| Compound | Symmetry | System | Theory | Relative energy vs. the C2/m ordering with 42% heteroatomic pairs [meV atom⁻¹] |
|---|---|---|---|---|
| Pb₃S₄Sn | C2/m | C2/m ordered phase, 46% dissimilar pairs | r2SCAN | 0.229 |